Formula	Symmetry	Case	Method	Result
NbPt9Zn2	P4/mmm	neutral Pt vacancy (site 2 of 4), 24-atom cell, from the pure elements	r2SCAN	E_form 1.3 eV
Cr2Co	I4/mmm	-	r2SCAN	average volume per atom 11 A^3/atom
Sc2CoAl3	P63/mmc	(10-10) surface, 4.5 Å film	HSE06	WF 3.6 eV
Mg3Zn8Ga	Cm	neutral Mg vacancy (next to 4 Mg and 12 Zn), 36-atom cell	PBEsol	avg. 1NN radial relaxation around the defect (+ outward, − inward) -0.032 angstrom; max. displacement of host atoms 0.137 angstrom
ZrNi₅Al₄	P4/mmm	neutral Ni vacancy (site 3 of 3), 40-atom cell, from the pure elements	PBEsol	E_form 1.3 eV
L12 Ni₃Sn	-	W-for-Ni substitution, 1 in 24	HSEsol	DOS within ~0.4 eV of E_F 0.426 states/eV per atom
CsRbOsO4	I-4	(100) surface, 16.6 Å film	HSE06	conduction band minimum below the vacuum level 2.7 eV
BiSeBr	-	As-for-Se substitution in a sheet, 1 in 12	HISS	computed largest energy gap near the Fermi level 1.409 eV; computed HOMO-LUMO energy gap ΔE_HL 0.893 eV; net spin magnetic moment per cell 1 Bohr magnetons; largest local magnetic moment (spin contribution) 0.431 Bohr magnetons